Simulation summary

r2SCAN+rVV10 run on Ac6MnSi2S14 (P3) finished: in-plane (ab) electron effective mass = 1.6 m₀, me* along c = 0.53 m₀
r2SCAN+rVV10 run on aluminium oxychloride (Pca21) finished: me* along c = 0.44 m₀, effective electron mass in the a direction = 0.48 m₀, effective electron mass in the b direction = 0.62 m₀
r2SCAN run on LaInIrO6 (P-31c) finished: in-plane (ab) electron effective mass = 1.7 m₀, me* along c = 13 m₀
r2SCAN+U run on NiFeNbO4F2 (Pm) finished: effective electron mass in the b direction = 15 m₀, effective electron mass in the a direction = 27 m₀